With r2SCAN, we obtain for Ti3MoPd2 (P-3m1, no. 164) (external pressure of 4 GPa) a change in volume of -2.155 %.
With r2SCAN, we obtain for ordered PbMg0.5Cd0.5SnSe3 (C2, no. 5) a volume of 26.4 Å³/atom.